DFT (r2SCAN) run on SnSi5C2Ge4 (P1) finished: average DOS within approximately ±0.4 eV of the Fermi level = 0.166 states/eV per atom
LDA+SOC run on hexagonal Ti3Nb3GeSi2 (#189) finished: average DOS within approximately ±0.4 eV of the Fermi level = 0.788 states/eV per atom
DFT (PBEsol) run on tetragonal La3Sn4Bi (#140), Sb substituting for Bi, 1 out of 4 finished: average DOS within approximately ±0.4 eV of the Fermi level = 0.587 states/eV per atom
DFT (PBEsol) run on SnGe4 (C2/m), In substituting for Sn, 1 in 6 finished: average DOS within approximately ±0.4 eV of the Fermi level = 0.140 states/eV per atom
DFT (r2SCAN) run on tetragonal TaNi6Ga (#123) finished: average DOS within approximately ±0.4 eV of the Fermi level = 0.426 states/eV per atom
DFT (PBEsol) run on tetragonal Mn4Co5Ni (#123), Fe substituting for Mn (14-fold site), dopant: Fe, 12.5% finished: average DOS within approximately ±0.4 eV of the Fermi level = 1.165 states/eV per atom, spin polarization near the Fermi level = 11.41 %, net magnetic moment of the simulation cell (spin only) = 36.36 μ_B, maximum atom-resolved spin moment = 2.736 μ_B
DFT (r2SCAN) run on rhombohedral Ca2Pd6Si (#166), Sn substituting for Si, 1 out of 4 finished: average DOS within approximately ±0.4 eV of the Fermi level = 0.228 states/eV per atom
DFT (r2SCAN) run on cubic Ta3Ga2N (#213) finished: average DOS within approximately ±0.4 eV of the Fermi level = 0.379 states/eV per atom